compound & system & method & remark & standard deviation of the whole ESR pattern from In, Ga and H hyperfine splittings [mT] & standard deviation of the whole ESR pattern from In, Ga and H hyperfine splittings (without the nucleus that adds most) [mT] & participation ratio of the spin (as a share of a cell of about 170 atoms) \\
\hline
amorphous InGaZnO4 & O vacancy holding one H (charge 0; as H on metal; the missing O was bonded to 3 In and 1 Zn; nearest metals Zn at 1.8 Å, In at 1.9 Å, In at 2.3 Å, In at 2.3 Å and Ga at 3.5 Å) & HSE06 on r2SCAN geometries & not checked against measurements; a learned potential made the glass; it may ionize in a larger cell; this form is never the stable one in HSE06 & 465.8 & 50.6 & 0.038 \\